First-principles data

Compound & System & Functional & Remark & Result \\
\hline
a-InGaZnO (In:Ga:Zn = 2:1:3) & Zn atom (bonded to 4 O at 1.92 to 2.10 Å), defect-free, quenched sample 3 & LAK on r²SCAN geometries & such values missed their lab check; a learned potential made the glass & C_Q (e²qQ/h) of ⁶⁷Zn -25.0 MHz \\
amorphous In-Ga-Zn oxide (In:Ga:Zn = 1:3:6) & Zn atom (bonded to 4 O; 3.50 Å from the defect) at an O vacancy holding one H (charge -1; as H on metal; the missing O was bonded to 1 Ga and 3 Zn; nearest metals Zn at 1.5 Å, Ga at 1.7 Å, Zn at 2.0 Å, Zn at 2.3 Å and Ga at 3.4 Å) & r2SCAN & such values missed their lab check; a learned potential made the glass; metals trap two of the electrons, and in HSE06 such forms are almost never as stable as charge +1 & C_Q (e²qQ/h) of ⁶⁷Zn 30.7 MHz; asymmetry parameter of the nuclear quadrupole interaction 0.56 \\
a-In-Zn-O (cation ratio In:Zn = 1:3) & Zn atom (bonded to 4 O; 3.47 Å from the defect) at interstitial H (charge +1; as a hydroxyl; nearest metals Zn at 2.3 Å, Zn at 2.4 Å, Zn at 2.5 Å, Zn at 2.8 Å and In at 3.3 Å) & HSE06 on r²SCAN geometries & such values missed their lab check; a learned potential made the glass; includes a lasting rearrangement of the glass & C_Q (e²qQ/h) of ⁶⁷Zn 26.4 MHz \\
a-Ga-Zn-O (cation ratio Ga:Zn = 1:2) & Zn atom (bonded to 4 O; 3.36 Å from the defect) (the lower in coupling of 2 such) at an O vacancy holding one H (charge +1; as H on metal; the missing O was bonded to 1 Ga and 3 Zn; nearest metals Ga at 1.7 Å, Zn at 2.2 Å, Zn at 2.3 Å, Zn at 2.6 Å and Zn at 3.4 Å) & LAK on r²SCAN geometries & such values missed their lab check; a learned potential made the glass & C_Q (e²qQ/h) of ⁶⁷Zn -14.4 MHz \\
amorphous Ga-Zn oxide (Ga:Zn = 1:5) & Zn atom (bonded to 4 O; to 5 O without the defect; 3.20 Å from the defect) at an O vacancy holding two H (charge 0; as two H on metals; the missing O was bonded to 1 Ga and 3 Zn; nearest metals Ga at 1.8 Å, Zn at 2.0 Å, Zn at 2.7 Å, Zn at 2.8 Å and Zn at 3.1 Å) & LAK on r²SCAN geometries & such values missed their lab check; a learned potential made the glass & C_Q (e²qQ/h) of ⁶⁷Zn -17.4 MHz \\
a-In-Zn-O (cation ratio In:Zn = 1:2) & Zn atom (bonded to 3 O; to 4 O without the defect; 2.41 Å from the defect) at an O vacancy (charge 0; the missing O was bonded to 1 In and 3 Zn; nearest metals Zn at 1.7 Å, In at 2.4 Å, Zn at 2.4 Å, Zn at 2.7 Å and Zn at 3.0 Å) & HSE06 on r²SCAN geometries & such values missed their lab check; a learned potential made the glass & C_Q (e²qQ/h) of ⁶⁷Zn 46.5 MHz \\
a-Ga-Zn-O (cation ratio Ga:Zn = 1:1) & Zn atom (bonded to 4 O at 1.91 to 2.14 Å), defect-free, quenched sample 8 & LAK on r²SCAN geometries & such values missed their lab check; a learned potential made the glass & C_Q (e²qQ/h) of ⁶⁷Zn 29.0 MHz \\
a-InGaZnO (In:Ga:Zn = 1:1:4) & Zn atom (bonded to 5 O; 2.66 Å from the defect) at interstitial H (charge +1; as a hydroxyl; nearest metals Zn at 2.4 Å, Zn at 2.5 Å, Zn at 2.5 Å, Zn at 2.7 Å and In at 3.2 Å) & HSE06 on r²SCAN geometries & such values missed their lab check; a learned potential made the glass & C_Q (e²qQ/h) of ⁶⁷Zn -15.8 MHz \\